Simulation summary

Formula  Symmetry  System  Method  Calculated band gap [eV]  lab value
SbCl5  P2_1/c  -  GLLB-SC  3.5  -
hexagonal CrSi2  -  +1.5% biaxial strain in the (0001) plane, other dimensions held  TASK  0.6  unstrained CrSi2 (C40, P6222): band gap 0.35 eV (thermal gap, resistivity and Hall effect)
CsLaSTe  R3m  -3.6% biaxial strain in the (0001) plane  HSE  2.0  -
NaAg2AlF6  Fm-3m  at 4.5 GPa  DD-r²SCANH  6.7  -
orthorhombic CsPbBr3  -  -  HSE  3.7  -
MgBi2O6  P-31m  -  LDA  0.3  MgBi2O6 (P42/mnm): band gap 1.8 eV (approximate, n-type conducting)
V2Se  P4/nmm  +1.6% uniaxial strain along [001]  HSE06+D3(BJ)  0.0  -
Ni7Cu3  C2/m  -  PBEsol+DMFT  0.0  -